Within r2SCAN+rVV10, a freestanding (101)-oriented tetragonal ZrO$_2$ (P42/nmc) thin film with a thickness of 6 cation layers (bare slab, Miller indices for a 3.6 × 3.6 × 5.2 Å cell) (remark: not checked against measurements) is found to have a diagonal component of the surface stress tensor along the 7.19 Å cell edge (tension positive) of 5.35 N/m, a surface stress f$_⊥$ (perpendicular to the 7.19 Å cell edge, positive for tension) of 4.50 N/m and an absolute in-plane shear surface stress parallel to the 7.19 Å cell edge of 0.07 N/m.
The reaction [C6H4N3]* + MoCl5 → Cl* + [C6H4N3]MoCl4 at a full inhibitor layer of benzotriazole (bound by benzotriazole + OH* → C6H4N3* + H2O; 3.6 per nm²) on amorphous Al$_2$O$_3$ film surface with an areal OH density of 7.2/nm² (1.11 nm² slab cell, gas phase at 10 Pa) was studied in transition-state theory on rev-vdW-DF2//r2SCAN+rVV10 (remark: not checked against measurements; from a constrained structure, not a true saddle; one patch of a glass that a learned potential made; the slab has a lower form; with estimated vibrations), where its Arrhenius activation energy for reaction from the adsorbed state (400 °C) equals 2.31 eV, its log10[k(400 °C)/s⁻¹] for the adsorbed precursor state reacting equals -6.9 and its decadic logarithm of the reaction probability per incident molecule at 400 °C equals -19.8.
The reaction N(surface) + 3 HF(g) → 3 F(surface) + NH3(g) on originally bare AlN(10$\bar{1}$0) in which 3.2 N per nm² were replaced by 3 F apiece (cell area 0.93 nm²) was studied in rev-vdW-DF2//r2SCAN+rVV10 (remark: not checked against measurements), where its mean energy change of the reaction on going from zero to this coverage equals -5.70 eV and its mean ΔE$_{rxn}$ from 2.2 nm⁻² up to this coverage equals -4.84 eV.
Ga$_{0.75}$Sc$_{0.25}$N, layered hexagonal, buckling suppressed by constraint, La dopant on 4.17% of cation sites (relaxed lattice parameters and positions (zero stress), one Ga$_{34}$Sc$_{12}$La$_2$N$_{48}$ SQS, no configurational averaging) was studied in PBEsol (remark: the same calculation in HSE06 missed its lab check), where its calculated energy gap (counting any defect levels) equals 1.33 eV.
Within ωB97X-D3(BJ), gaseous SnCl3(StBu) (name: (tert-butanethiolato)trichlorotin) is found to have an energy of zero-point vibrations of 3.505 eV.
Within HSE06 at r2SCAN's lattice, interstitial N next to interstitial N in monoclinic HfO2 (space group P21/c) (charge -1, Ci symmetry) is found to have a nitrogen–nitrogen bond distance in the defect centre of 1.146 Å.
Within ωB97M-V//ωB97X-D3(BJ), the gas-phase reaction e + PdOCl → PdCl + O⁺ + 2e (remark: not checked against measurements) is found to have a 0 K thermochemical limit for the reaction of 15.99 eV.
gaseous RhBr2⁺ (triplet, cation of: rhodium dibromide) was studied in ωB97X-D3(BJ) (remark: a ground state's spin is unsure), where its energy of zero-point vibrations equals 0.049 eV.
An O atom (bonded to 2 In and 1 Ga at 1.86 to 2.14 Å) (the lower in coupling of 2 such) in amorphous In-Ga oxide (In:Ga = 2:1) (defect-free, quenched sample 2) was studied in r²SCAN (remark: such values missed their lab check; a learned potential made the glass), where its ¹⁷O quadrupole coupling constant (C_Q) equals 3.03 MHz and its asymmetry parameter η of the electric field gradient tensor equals 0.53.
SiGe:In (F-43m, N_In = 3.7×10²⁰ cm⁻³, 1.56% of Si sites) (periodically doped ordered alloy, neutral impurities, r2SCAN cell parameters from before doping, excluding SOC) was studied in TASK on r2SCAN geometries (remark: not checked against measurements), where its valence-band shift ΔE$_v$ relative to the undoped crystal, aligned at the host cores equals 0.118 eV, its valence-band-edge spectral weight after doping equals 88 %, its VBM weight on In equals 4.1 %, its ΔE$_C$ on doping (host-core aligned) equals 0.027 eV, its unfolded spectral weight of the conduction band minimum equals 98 % and its projection of the CBM state onto In equals 0.4 %.
Within RPBE, the SiH$_4$ adsorption complex on clean Pt(111) (coverage 0.94 per nm², reacted: split into SiH (on Pt) and 3 × H (on Pt), 3 Si-H bonds opened) is found to have a shortest bond from adsorbate Si to surface Pt of 2.29 Å.
A carbon-for-nitrogen substitution (C$_\text{N}$) in c-boron nitride (q = -1, n$_{def}$ = 1 × 10²⁰ cm⁻³, no scattering by free carriers) was studied in r2SCAN + T-matrix and Boltzmann transport (remark: this method missed its lab check on dopants that give free carriers; the defect's scattering is probably a little low), where its mean phonon-defect scattering rate τ⁻¹ at a frequency of 3 THz equals 0.0015 ns⁻¹, its mean phonon-defect scattering rate τ⁻¹ at a frequency of 4 THz equals 0.0053 ns⁻¹, its mean phonon-defect scattering rate τ⁻¹ at a frequency of 6 THz equals 0.032 ns⁻¹, its mean phonon-defect scattering rate τ⁻¹ at a frequency of 8 THz equals 0.10 ns⁻¹, its mean phonon-defect scattering rate τ⁻¹ at a frequency of 12 THz equals 0.41 ns⁻¹ and its mean phonon-defect scattering rate τ⁻¹ at a frequency of 16 THz equals 1.5 ns⁻¹.